r2SCAN+rVV10 predicts that the reaction O-H* + Ru(PhEt)(Et-chd) → O-Ru(PhEt)(Et-chd·H)* (Ru(PhEt)(Et-chd) = (1-ethyl-1,4-cyclohexadiene)(ethylbenzene)ruthenium) at a full inhibitor layer of butylphosphonic acid (bound by BuPO3H2 + OH* → PC4H10O3* + H2O; 3.4 per nm²), less one molecule per cell, on amorphous SiO2 with 4.1 OH per nm² (1.45 nm² cell) (remark: a spectator ligand has slipped on or left its metal; an unconfirmed saddle; one patch of a glass that a learned potential made; the slab has a lower form) has a Bader charge of the reacting O atom at the transition state of -1.56 e, a Bader charge of the reacting H atom at the transition state of 0.07 e, a Bader charge of the reacting Ru atom at the transition state of 0.77 e and a Bader charge of the reacting C atom at the transition state of -0.09 e.
r2SCAN+rVV10 predicts that the reaction O-H* + Hf(NMe2)4 → O-Hf(NMe2)3* + HNMe2 (first ligand exchange) on amorphous HfO2 with 6.7 OH per nm² (1.19 nm² cell) (remark: one patch of a glass that a learned potential made) has a Bader charge of the reacting O atom at the transition state of -1.34 e, a Bader charge of the reacting H atom at the transition state of 0.57 e, a Bader charge of the reacting Hf atom at the transition state of 2.51 e and a Bader charge of the reacting N atom at the transition state of -1.24 e.
r2SCAN+rVV10 predicts that the reaction O-H* + MoCl5 → O-MoCl4* + HCl on a-Al2O3 (7.2 OH/nm²) (cell footprint 1.11 nm²) (remark: one patch of a glass that a learned potential made; other bonds change too; the slab has a lower form) has a Bader charge of the reacting O atom at the transition state of -1.17 e, a Bader charge of the reacting H atom at the transition state of 0.52 e, a Bader charge of the reacting Mo atom at the transition state of 2.22 e and a Bader charge of the reacting Cl atom at the transition state of -0.54 e.